Simulation summary

Q: What does harmonic transition-state theory on RPBE//rev-vdW-DF2 give for the reaction CH3C(C)CC(CH3)CO* → CH3C(C)CCCH3* + CO* on Ru(10-11)?
A: The log10(k_f/s⁻¹) at 200 °C is 5.7, the log10(k_f/s⁻¹) at 300 °C is 7.2, the log10(k_f/s⁻¹) at 400 °C is 8.3 and the log10(k_rev/s⁻¹) at 300 °C, per site at unit coverages is -0.4.

Q: What does harmonic transition-state theory on r2SCAN+rVV10//rev-vdW-DF2 give for H–O bond scission of OH* to H* + O* over W(110) (remark: the same calculation in rev-vdW-DF2 missed its lab check on barriers)?
A: The log10(k_f/s⁻¹) at 200 °C is 8.9, the log10(k_f/s⁻¹) at 300 °C is 9.7, the log10(k_f/s⁻¹) at 400 °C is 10.2 and the log10(k_rev/s⁻¹) at 300 °C, per site at unit coverages is -3.3.

Q: What does harmonic transition-state theory on optB88-vdW//rev-vdW-DF2 give for the reaction Al(CH3CH(CH2)CH3)(EtCp)* → Al(CH3CH(CH2)CH3)* + (EtCp)* on Al/Co-terminated CoAl(110) (remark: the same calculation in rev-vdW-DF2 missed its lab check on barriers; the program warned about an electronic state)?
A: The log10(k_f/s⁻¹) at 200 °C is 8.5, the log10(k_f/s⁻¹) at 300 °C is 9.3 and the log10(k_f/s⁻¹) at 400 °C is 9.9.

Task: estimate the harmonic transition-state theory on optB88-vdW//rev-vdW-DF2 result for the reaction Al(C2H5)2(Cp)* → Al(C2H5)2* + (Cp)* on Al-terminated RuAl(100) (remark: the same calculation in rev-vdW-DF2 missed its lab check on barriers).
Answer: log10(k_f/s⁻¹) at 200 °C 8.3, log10(k_f/s⁻¹) at 300 °C 9.2, log10(k_f/s⁻¹) at 400 °C 9.9, log10(k_rev/s⁻¹) at 300 °C, per site at unit coverages 9.2 and reactive sticking coefficient at 300 °C (log10) 0.0

Task: estimate the harmonic transition-state theory on RPBE//rev-vdW-DF2 result for the reaction Ir(CH2CHCHCH2)* → Ir* + CH2CHCHCH2* on Ir(211) (remark: the barrier may be too low, as DFT didn't follow the whole path; the saddle is mainly another motion than the bond's breaking).
Answer: log10(k_f/s⁻¹) at 200 °C 1.2, log10(k_f/s⁻¹) at 300 °C 3.2, log10(k_f/s⁻¹) at 400 °C 4.5 and log10(k_rev/s⁻¹) at 300 °C, per site at unit coverages 2.9

Task: estimate the harmonic transition-state theory on r2SCAN+rVV10//rev-vdW-DF2 result for the Al(C2H5)2* + TiF4* → Al(C2H5)2F* + TiF3* step on the (110) surface of Al3Ti with Al termination (remark: the same calculation in rev-vdW-DF2 missed its lab check on barriers; further bonds break past the saddle).
Answer: log10(k_f/s⁻¹) at 200 °C, per site at unit coverages 5.4, log10(k_f/s⁻¹) at 300 °C, per site at unit coverages 6.7 and log10(k_f/s⁻¹) at 400 °C, per site at unit coverages 7.5

Task: estimate the harmonic transition-state theory on rev-vdW-DF2 result for NH3* dissociation to NH2* + H* on the NiAl(110) surface exposing both Al and Ni (remark: this method missed its lab check on barriers).
Answer: log10(k_f/s⁻¹) at 200 °C 2.3, log10(k_f/s⁻¹) at 300 °C 4.0, log10(k_f/s⁻¹) at 400 °C 5.2, log10(k_rev/s⁻¹) at 300 °C, per site at unit coverages 5.0 and reactive sticking coefficient at 300 °C (log10) -4.1

Task: estimate the harmonic transition-state theory on r2SCAN+rVV10//rev-vdW-DF2 result for the reaction C2H5* → CH3CH* + H* on N/Ti-terminated TiN(100) (remark: the same calculation in rev-vdW-DF2 missed its lab check on barriers).
Answer: log10(k_f/s⁻¹) at 200 °C -9.1, log10(k_f/s⁻¹) at 300 °C -5.4, log10(k_f/s⁻¹) at 400 °C -2.8 and log10(k_rev/s⁻¹) at 300 °C, per site at unit coverages 7.1

Task: estimate the harmonic transition-state theory on rev-vdW-DF2 result for the reaction C6H6* → cyclo[CCHCHCHCHCH]* + H* on Si-terminated tetragonal MoSi2(112) (remark: this method missed its lab check on barriers).
Answer: log10(k_f/s⁻¹) at 200 °C 2.1, log10(k_f/s⁻¹) at 300 °C 4.3, log10(k_f/s⁻¹) at 400 °C 5.8, log10(k_rev/s⁻¹) at 300 °C, per site at unit coverages -0.5 and reactive sticking coefficient at 300 °C (log10) -5.6

Q: What does harmonic transition-state theory on r2SCAN+rVV10//rev-vdW-DF2 give for SiH2N(C(CH3)(NCH3))(CH3)* → Me-amd* + SiH2* on Ni-terminated δ-Ni2Si(100) (b < a < c) (Me-amd: N,N'-dimethylacetamidinate) (remark: the same calculation in rev-vdW-DF2 missed its lab check on barriers; no saddle was found on the path)?
A: The log10(k_f/s⁻¹) at 200 °C is 7.6, the log10(k_f/s⁻¹) at 300 °C is 8.8, the log10(k_f/s⁻¹) at 400 °C is 9.7 and the log10(k_rev/s⁻¹) at 300 °C, per site at unit coverages is 10.7.

Task: estimate the harmonic transition-state theory on rev-vdW-DF2 result for the Ta(CH3)3Cl2* + AlH(CH3)2* → Ta(CH3)3Cl* + AlH(CH3)2Cl* step on the (110) surface of Al3Ta with Al termination (remark: this method missed its lab check on barriers; an adsorbed state has a lower form, perhaps behind a barrier; DFT didn't follow the whole path).
Answer: log10(k_f/s⁻¹) at 200 °C, per site at unit coverages 6.0, log10(k_f/s⁻¹) at 300 °C, per site at unit coverages 7.1 and log10(k_f/s⁻¹) at 400 °C, per site at unit coverages 7.9

Task: estimate the harmonic transition-state theory on r2SCAN+rVV10//rev-vdW-DF2 result for the elementary step CH3CCH2N(CH3)CH3* → N(CH3)2* + CH3CCH2* on NiSi(111) with mixed Ni/Si termination (remark: the same calculation in rev-vdW-DF2 missed its lab check on barriers).
Answer: log10(k_f/s⁻¹) at 200 °C 3.1, log10(k_f/s⁻¹) at 300 °C 5.1, log10(k_f/s⁻¹) at 400 °C 6.5 and log10(k_rev/s⁻¹) at 300 °C, per site at unit coverages -7.1

Task: estimate the harmonic transition-state theory on rev-vdW-DF2 result for the reaction CH4* → CH3* + H* on Al-terminated θ-CuAl2(001) precovered with 8.2 CH3 per nm² (1.46 nm² cell) (remark: this method missed its lab check on clean surfaces' barriers; the surface itself rearranges).
Answer: log10(k_f/s⁻¹) at 200 °C -16.0, log10(k_f/s⁻¹) at 300 °C -11.6, log10(k_f/s⁻¹) at 400 °C -8.5 and base-10 logarithm of the reaction probability per incident gas molecule at 300 °C, if not blocked by the layer -23.1

Task: estimate the harmonic transition-state theory on rev-vdW-DF2 result for loss of one H atom from adsorbed Mo(OH) to the surface, forming MoO* and H*, on Si-terminated Mo3Si(110) (remark: this method missed its lab check on barriers; the barrier may be too low, as DFT didn't follow the whole path).
Answer: log10(k_f/s⁻¹) at 200 °C -1.1, log10(k_f/s⁻¹) at 300 °C 1.2, log10(k_f/s⁻¹) at 400 °C 2.9 and log10(k_rev/s⁻¹) at 300 °C, per site at unit coverages 2.0

Task: estimate the harmonic transition-state theory on optB88-vdW//rev-vdW-DF2 result for the dissociation of SiI3CH3* into SiI2CH3* and I* on the Si-terminated TiSi(210) surface (lattice parameters b < c < a) (remark: the same calculation in rev-vdW-DF2 missed its lab check on barriers; an adsorbate has partly split; the saddle is mainly another motion than the bond's breaking).
Answer: log10(k_f/s⁻¹) at 200 °C 12.2, log10(k_f/s⁻¹) at 300 °C 12.2 and log10(k_f/s⁻¹) at 400 °C 12.2

Q: What does harmonic transition-state theory on r2SCAN+rVV10//rev-vdW-DF2 give for the reaction MoOCl4* → MoOCl3* + Cl* on Mo(321) (remark: the same calculation in rev-vdW-DF2 missed its lab check on barriers; it probably has a faster way to split; further bonds break past the saddle)?
A: The log10(k_f/s⁻¹) at 200 °C is 12.2, the log10(k_f/s⁻¹) at 300 °C is 12.3, the log10(k_f/s⁻¹) at 400 °C is 12.4, the log10(k_rev/s⁻¹) at 300 °C, per site at unit coverages is -3.6 and the reactive sticking coefficient at 300 °C (log10) is 0.0.